Simulation summary

| formula | space group | theory | remark | enthalpy of formation [eV/atom] |
|---|---|---|---|---|
| ScIr₂Ga₄ | R3̄m | DFT-r2SCAN | - | -0.68 |
| Li₂GeF₆ | P3̄1m | mBEEF | doubtful: it includes the strain energy of another functional's geometry | -2.94 |
| Ag2HgGeSe4 | I-4 | DFT-PBEsol | - | -0.18 |
| Bi₂Sb₂S₂TeSe₃ | Cm | r2SCAN+D3(BJ) | - | -0.34 |
| Ba₄SbBr₅ | Immm | vdW-DF-cx | - | -2.27 |
| TiWCu₂Ge₄ | P4mm | r2SCAN-L | doubtful: it includes the strain energy of another functional's geometry | -0.03 |
| In₂Ga₂Al₃Sb₇ | R3m | DFT-PBEsol | - | -0.09 |
| Ti₄WRu | P4/mmm | OFR2 | doubtful: it includes the strain energy of another functional's geometry | -0.22 |
| Si₃GeS₆Se₂ | P1 | rVV10 | doubtful: it relaxed to a cell whose proportions differ from the given one's by over 8% | -0.56 |
| NbSn₂PtSe₈ | P2/m | HSE06+D3(BJ) | - | -0.48 |
| CaSc₂TiO₆ | R3 | MS-PBEl | - | -3.29 |
| Cd₃Zn₃Te₅Se | Cm | SCAN | doubtful: it includes the strain energy of another functional's geometry | -0.38 |
| Hf₃Ti₅In₂ | C2 | DFT-PBEsol | - | -0.08 |
| W₃TaRh₂ | Fmm2 | PET-MAD-S 1.6 (machine-learned potential) | - | 0.02 |
| ZrAuGa2 | P4/mmm | DFT-r2SCAN | - | -0.56 |
| RbKTe5 | Cm | DFT-r2SCAN | - | -0.64 |
| Mo₄RhPt₃ | Amm2 | OFR2 | - | -0.33 |
| Sr2Zn2GeSn | P-6m2 | MS2 | doubtful: it includes the strain energy of another functional's geometry | -0.51 |
| In₃Al₂Sb₅ | I4̄m2 | PBEsol+D3 | doubtful: it includes the strain energy of another functional's geometry | -0.07 |
| K₂PtF₄Cl₂ | I4/mmm | DFT-r2SCAN | - | -2.04 |
| LaAlSeS | Pm | PET-MAD-S 1.6+D3(BJ) (machine-learned potential) | - | -1.62 |
| RbAgTiF6 | P312 | DFT (LDA) | - | -2.92 |
| SrGeS2 | R-3m | DFT-PBEsol | - | -1.14 |
| K₄Pb₂BiSb₃ | Cm | DFT-PBEsol | - | -0.19 |